Computed values

Q: What does DD-PBE0 on HSE06 geometries give for a S<sub>O</sub> center in alpha-Al<sub>2</sub>O<sub>3</sub> (charge +1, spin 1/2, about C2 symmetry, nucleus: S with 4 Al at 2.13 to 2.28 Å, part of the defect and with the most spin) (remark: this charge is never the stable one)?
A: The quadrupole coupling eQVzz/h of ³³S is -42.4 MHz and the net spin on the atom (in its Voronoi cell) is 0.659 electrons.

Q: What does DFT-HSE06 give for Sr on Sc's site in cubic Sc2O3 (Ia-3) (on the 8a site with 6 O neighbours at a mean 2.12 Å, with the pure elements as reservoirs) (remark: a hybrid suits this metal reservoir poorly; not checked against measurements)?
A: The formation energy with Fermi level at valence band top (charge +1) is 4.87 eV.

Task: estimate the DFT-r2SCAN result for an O atom (bonded to 3 In and 1 Ga; 3.72 Å from the defect) at an O vacancy holding one H (charge +1; as H on metal; the missing O was bonded to 4 In; nearest metals In at 2.2 Å, In at 2.2 Å, In at 2.4 Å, In at 2.6 Å and In at 3.6 Å) in amorphous In-Ga oxide (In:Ga = 2:1) (remark: such values missed their lab check; a learned potential made the glass).
Answer: quadrupole coupling C_Q of ¹⁷O -1.37 MHz and field-gradient asymmetry η 0.62

Q: What does optB88-vdW//rev-vdW-DF2 give for Mo(CH<sub>2</sub>CHCHCH<sub>2</sub>)(CH<sub>2</sub>CHCCH<sub>2</sub>) on O-precovered Mo(110) (8.0 O/nm²) (1.12 nm² cell) (remark: the same calculation in rev-vdW-DF2 missed its lab check on clean surfaces; the layer rearranges into a higher form than its reference, and a lower one may exist)?
A: The formation energy (against Mo(s), CH4(g) and H2(g)) is 7.64 eV.

Q: What does binary-encounter-Bethe (BEB) theory on G0W0 levels//ωB97X-D3(BJ) give for gaseous V(NH2)3 (name: triamidovanadium) (remark: not checked against measurements)?
A: The total electron-impact ionization cross section at 8 eV is 0.00647 Å², the total electron-impact ionization cross section at 10 eV is 0.415 Å², the total electron-impact ionization cross section at 12 eV is 1.37 Å², the total electron-impact ionization cross section at 15 eV is 3.01 Å², the total electron-impact ionization cross section at 20 eV is 5.85 Å² and the total electron-impact ionization cross section at 30 eV is 9.63 Å².

Task: estimate the DD-PBE0 on HSE06 geometries result for the Si<sub>N</sub>–Si<sub>N</sub> complex in β-Si<sub>3</sub>N<sub>4</sub> (#176) (charge -1, spin 1/2, on the N site with 3 Si at a mean 1.73 Å and the N site with 3 Si at a mean 1.73 Å, about C1 symmetry, nucleus: Si with 3 N at 1.73 Å and 1 Si at 2.19 Å, 3.81 Å from the atom with the most spin) (remark: this charge is never the stable one; the isotropic part lacks core polarization).
Answer: isotropic ²⁹Si hyperfine coupling a -36.7 MHz and axial ²⁹Si hyperfine coupling b (A∥ = a + 2b) -1.83 MHz

Task: estimate the CCSD(T)//ωB97X-D3(BJ) result for CuI + H<sub>2</sub>O<sub>2</sub> → Cu(OOH) + HI (gas-phase protonolysis) (remark: the same calculation in ωB97M-V missed its lab check on transition metals' reaction enthalpies).
Answer: reaction enthalpy at 298 K 155.0 kJ/mol

Task: estimate the DD-PBE0 on HSE06 geometries result for Al on Ge's site next to Hf on Ge's site in α-quartz GeO2 (P3121) (charge 0, spin 1/2, about C1 symmetry, nucleus: Al with 4 O at 1.71 to 1.81 Å, part of the defect, 1.81 Å from the atom with the most spin) (remark: HSE06, which gave the structure, may spread the hole too far; the isotropic part lacks core polarization).
Answer: isotropic ²⁷Al hyperfine coupling a -29.8 MHz and axial ²⁷Al hyperfine coupling b (A∥ = a + 2b) 0.92 MHz

Q: What does rev-vdW-DF2 give for an ordered monolayer of the amine C4H11N (R-NH2 → RNH2*, R = butyl) on unpassivated (010) face of β-Ga<sub>2</sub>O<sub>3</sub> (2.91 molecules per nm², 2 per cell) (remark: includes a rearrangement of the surface)?
A: The number of gauche bonds in the tails is 0 per cell, the mean number of bonds to the surface is 1 per molecule and the mean bond length from the molecule's N to the surface's Ga is 2.04 Å.

Q: What does ωB97M-V//ωB97X-D3(BJ) give for gaseous Sb(OH)(OiPr)2 (name: hydroxodiisopropoxoantimony)?
A: The Sb 5p share of the extra electron's orbital in the relaxed anion is 75 %, the O 2p share of the extra electron's orbital in the relaxed anion is 21 % and the root-mean-square radius of the extra electron's orbital in the relaxed anion is 1.9 Å.

Q: What does DFT-r2SCAN give for As on Ga's site near the interface of Al2O3 on In0.5Ga0.5As(110) (5.0 Å into the In0.5Ga0.5As from interface 2, the lower (110) face of In0.5Ga0.5As against Al2O3, at a site bonded to 4 As, Fermi level at the VBM of In0.5Ga0.5As, against grey As and α-Ga) (remark: one site in one model; not checked against measurements)?
A: The formation energy (charge +2) is 2.10 eV, the formation energy (charge +1) is 1.95 eV and the formation energy (charge 0) is 2.13 eV.

Task: estimate the r²SCAN+rVV10 result for an adsorbed Mn monomer on Ag(111) stretched biaxially by 3%.
Answer: distance to the nearest Ag atom (at its lowest site) 2.66 Å, height above the clean surface's outermost atom (at its lowest site) 1.98 Å, Bader charge (at its lowest site) 0.55 e, magnitude of its Hirshfeld spin moment (at its lowest site) 4.98 μB and energy in the hcp hollow less that in the fcc hollow 0.003 eV

Q: What does rev-vdW-DF2 give for cyclo[C(O)CCHCHCHCH]_ad + O_ad → cyclo[C(O)CCCHCHCH]_ad + OH_ad on the (100) surface of Ir (remark: the barrier may be too low, as DFT didn't follow the whole path)?
A: The C-H distance in the transition state (breaking bond) is 1.60 Å, the H-O distance in the transition state (forming bond) is 1.08 Å, the magnitude of the transition state's imaginary frequency (rigid slab) is 212 cm-1, the net Bader charge on the adsorbate in the transition state is -1.16 e and the zero-point correction to the forward barrier is -0.10 eV.

Q: What does harmonic transition-state theory on optB88-vdW//rev-vdW-DF2 give for the CO<sub>2</sub>* → CO* + O* elementary reaction on Si-terminated Mo<sub>3</sub>Si ((110) facet) with an O precoverage of 17.0 per nm² (1.35 nm² cell) (remark: the same calculation in rev-vdW-DF2 missed its lab check on clean surfaces' barriers; the layer has a lower arrangement that the search missed; the surface itself rearranges; counts from the reactant's rearranged layer; the top may be too high, as its layer is in a higher form than the reactant's; the search may have missed a lower arrangement of the layer; may include a further rebuilding of the surface)?
A: The log10 of the reaction probability per collision from the gas (300 °C, if the layer doesn't block it) is -12.4.

Q: What does RPBE//rev-vdW-DF2 give for the reaction CHCCH2O* → CHCCHO* + H* on Co(0001) (remark: not checked against measurements)?
A: The reaction energy (each species adsorbed separately) is -0.04 eV.

Task: estimate the DFT-r2SCAN result for an In atom (bonded to 5 O; 3.65 Å from the defect) at an O vacancy holding one H (charge -1; as H on metal; the missing O was bonded to 3 Zn; nearest metals Zn at 1.7 Å, Zn at 1.7 Å, Zn at 2.8 Å, Zn at 3.1 Å and In at 3.1 Å) in non-crystalline In-Zn oxide of metal composition In:Zn = 1:2 (remark: not checked against measurements; a learned potential made the glass; it may ionize in a larger cell; metals trap two of the electrons, and in HSE06 such forms are almost never as stable as charge +1; includes a lasting rearrangement of the glass; without the cell's charged background, about 0.2 eV higher per unit of positive charge; with the core hole its sign may differ).
Answer: initial-state In 1s binding-energy shift (relative to its element's mean in the defect-free film) -0.21 eV and initial-state In 1s binding-energy shift (relative to the same atom without the defect) -0.14 eV

Q: What does LAK on r²SCAN geometries give for an O atom (bonded to 1 In and 3 Ga; to 1 In and 2 Ga without the defect; 2.36 Å from the defect) at an O vacancy (charge +2; the missing O was bonded to 3 In and 1 Ga; nearest metals In at 2.4 Å, In at 2.5 Å, In at 2.5 Å, Ga at 2.5 Å and Ga at 3.2 Å) in amorphous phase of In-Ga-Zn-O with 1:4:1 cation stoichiometry (remark: such values missed their lab check; a learned potential made the glass; includes a lasting rearrangement of the glass)?
A: The quadrupole coupling C_Q of ¹⁷O is 2.21 MHz.

Task: estimate the DFT-r2SCAN result for an O atom (bonded to 3 In and 1 Zn; 3.10 Å from the defect) at interstitial H (charge -1; as a hydroxyl; nearest metals Zn at 2.6 Å, In at 2.6 Å, In at 2.7 Å, In at 2.8 Å and In at 2.8 Å) in amorphous In-Zn oxide (In:Zn = 5:1) (remark: such values missed their lab check; a learned potential made the glass; it may ionize in a larger cell; metals trap two of the electrons, and in HSE06 such forms are almost never as stable as charge +1; includes a lasting rearrangement of the glass).
Answer: quadrupole coupling C_Q of ¹⁷O 2.81 MHz and field-gradient asymmetry η 0.89

Q: What does DFT-r2SCAN give for the Ba<sub>Hf</sub>–S<sub>O</sub> complex in monoclinic HfO<sub>2</sub> (charge +4, at a 3-fold site of O, C1 symmetry, local vibrational mode: the highest of 3, mainly a stretch of O-S) (remark: its lab check passed, but had no case like this)?
A: The isotope shift of the harmonic wavenumber (³⁴S in place of ³²S at the defect's S) is -9.3 cm-1 and the isotope shift of the harmonic wavenumber (¹⁸O in place of ¹⁶O at an O 1.54 Å from the defect's S) is -31.2 cm-1.

Task: estimate the B2GP-PLYP-D3(BJ)//ωB97X-D3(BJ) result for the gas-phase ion-pair formation e⁻ + La(NH2)(OEt)2 → La(OEt)2⁺ + NH2⁻ + e⁻ (remark: not checked against measurements).
Answer: thermochemical threshold energy at 0 K 7.90 eV

Q: What does rev-vdW-DF2 with HSE06 band edges give for S on Sb's site in Al4Sb3As (P-43m) (an ordered alloy, with the pure elements as reservoirs) (remark: not checked against measurements)?
A: The formation energy with Fermi level in mid gap is -1.04 eV and the most stable charge with Fermi level in mid gap is 1 e.

Task: estimate the r²SCAN+rVV10//rev-vdW-DF2 result for Al/Ru-terminated RuAl(110) with adsorbed RuO<sub>2</sub> (remark: the same calculation in rev-vdW-DF2 missed its lab check; the slab's lower magnetic state isn't used).
Answer: adsorption energy (negative if bound) -5.75 eV and formation energy (against Ru(s), H2O(g) and H2(g)) 0.75 eV

Task: estimate the r²SCAN+rVV10//rev-vdW-DF2 result for the reaction Ni(iPr-amd)2* → Ni(iPr-amd)* + iPr-amd* on Al-terminated NiAl(100) (iPr-amd: N,N'-diisopropylacetamidinate) (remark: the same calculation in rev-vdW-DF2 missed its lab check; the path may rise further; only an estimate, as no saddle converged).
Answer: energy of the transition state relative to the gas-phase reactant -0.77 eV

Task: estimate the DD-r²SCAN result for a Ta<sub>i</sub> center in zinc-blende GaAs (net spin 3 μB at charge +2 and 2 μB at charge +1) (remark: such values missed their lab check).
Answer: emission width at 0 K (electron capture at charge +2) 0.12 eV and emission width at 0 K (hole capture at charge +1) 0.13 eV

Task: estimate the TASK on r²SCAN geometries result for Si<sub>3</sub>Ge:In (P-4m2, [In] = 1.9×10²⁰ cm⁻³, 0.521% of Si sites) (ordered alloy, periodic array of neutral dopants, site beside 2 Si and 2 Ge, at the undoped r2SCAN lattice, site symmetry mm2, no spin-orbit coupling) (remark: the same calculation in HSE06 missed its lab check; another form is close in energy, and other methods may prefer it).
Answer: optical effective mass (undoped host with as many holes in rigid bands) 0.286 m_e and unscreened plasma energy (undoped host with as many holes in rigid bands) 0.952 eV

Q: What does HSE06 on r²SCAN geometries give for an O atom (bonded to 2 In and 1 Ga; 2.74 Å from the defect) at interstitial H (charge -1; as a hydroxyl; nearest metals Ga at 2.4 Å, Ga at 2.5 Å, In at 2.6 Å, In at 2.9 Å and Ga at 3.3 Å) in amorphous phase of In-Ga-Zn-O with 3:2:1 cation stoichiometry (remark: such values missed their lab check; a learned potential made the glass; metals trap two of the electrons, and in HSE06 such forms are almost never as stable as charge +1)?
A: The quadrupole coupling C_Q of ¹⁷O is 5.76 MHz.

Task: estimate the B3LYP-D4/C-PCM result for the second transition state (TS2) for breaking the Si-N bond of the Si3N4 model cluster Si(NH<sub>2</sub>)<sub>2</sub>(OH)-NHSiH<sub>3</sub> with OH⁻(aq) (4 further explicit waters, etchant at 1 mol/L, associative path; at this point: H transfer).
Answer: Si-N distance (bond to the leaving group) 1.752 Å and magnitude of the imaginary frequency 912 cm-1

Task: estimate the LAK on r²SCAN geometries result for Sn-substituted GaSb (F-43m, 3.12% Sn occupancy on the Sb site, 5.5×10²⁰ cm⁻³) (periodic array of neutral dopants, at the undoped r2SCAN+rVV10 lattice, no spin-orbit coupling) (remark: not checked against measurements).
Answer: dopant scattering potential for holes (rms matrix element times cell volume, between states 0.52 Å⁻¹ apart and 0.30 eV from the band edge) 77 eV Å³

Q: What does PBEsol on rescaled r²SCAN geometries give for an isolated 0.77 nm thick (010) slab of RhSi (#62) (5 atomic layers, 300 K, current along [001]) (remark: not checked against measurements; functionals differ widely on its moments)?
A: The ballistic conductance per width is 2.99 G₀/nm, the ballistic conductance per cross-sectional area is 0.301 ×10¹⁵ S/m², the ratio to the bulk's ballistic conductance per area is 1.25 and the ratio to the bulk's conductivity (at the same constant relaxation time) is 0.834.

Q: What does r²SCAN+rVV10 give for the amorphous Si<sub>2</sub>N<sub>2</sub>O slab with 1.7 NH<sub>2</sub>, 3.4 OH and 3.4 NH per square nanometre, after adsorbing 6.8 HF per square nanometre (1.18 nm² cell) (remark: a rebuilt layer, which a real surface needn't reach; from a provisional projection; one patch of a glass that a learned potential made; the starting surface has a lower form)?
A: The mean ICOHP of the intact back bonds to N, O before the modification (surface Si bonded to 1 F of the added atoms) is -8.34 eV and the mean ICOHP of the intact back bonds to N, O after the modification (surface Si bonded to 1 F of the added atoms) is -8.80 eV.

Q: What does LAK on r²SCAN geometries give for an O atom (bonded to 4 In; 3.34 Å from the defect) at an O vacancy holding one H (charge +1; as H on metal; the missing O was bonded to 3 In and 1 Ga; nearest metals Ga at 1.9 Å, In at 2.3 Å, In at 2.5 Å, In at 2.8 Å and In at 3.5 Å) in amorphous phase of In-Ga-Zn-O with 10:1:1 cation stoichiometry (remark: such values missed their lab check; a learned potential made the glass)?
A: The quadrupole coupling C_Q of ¹⁷O is 3.41 MHz.

Q: What does transition-state theory on RPBE with r²SCAN+rVV10's prefactor give for the isolated Mn adatom on Au(111) at an A step (square microfacet) (remark: the same calculation in r2SCAN+rVV10 missed its lab check on barriers)?
A: The rate per path of descending the step by a hop (25 °C) is 3.4e+06 s⁻¹, the rate per path of descending the step by a hop (100 °C) is 5e+07 s⁻¹, the rate per path of descending the step by a hop (250 °C) is 1.1e+09 s⁻¹ and the rate per path of descending the step by a hop (400 °C) is 5.9e+09 s⁻¹.